Formula & Symmetry & System & Method & Remark & Result \\
\hline
excess In atom in non-crystalline La$_{2}$O$_{3}$ & - & charge state 0, averaged over the lowest-energy site in each cell & HSE06 on r2SCAN geometries & not checked against measurements; a learned potential made the glass; the glass settled further in some cells; charge or spin leaves the guest in some cells; this method may prefer other sites & solution energy (against a free In atom) -1.37 eV \\
excess Co atom in non-crystalline GeSe & - & charge state q = +3, electron chemical potential at midgap, average over the cells' most stable sites & r2SCAN+rVV10 on r2SCAN geometries & not checked against measurements; a learned potential made the glass & solution energy (against bulk Co) 0.66 eV; solution energy (against a free Co atom) -4.23 eV \\
OsAl & Pm$\bar{3}$m & substitutional Zr on the Os site & PBEsol on r2SCAN geometries & not checked against measurements & solution energy (against bulk Zr and bulk Os) 0.17 eV \\
V$_{2}$AlC & P6$_{3}$/mmc & substitutional Ta on the vanadium site & optB86b-vdW on r2SCAN geometries & not checked against measurements & solution energy (against bulk Ta and bulk V) 0.24 eV \\